Calculated properties

| Formula | Symmetry | System | Theory | Remark | Directionally averaged hole effective mass (harmonic mean) [m_0] |
|---|---|---|---|---|---|
| MgGaAlO4 | Imma, #74 | ε = -2.4% along [100], all other strain components zero | DFT-PBEsol | doubtful | 1.579 |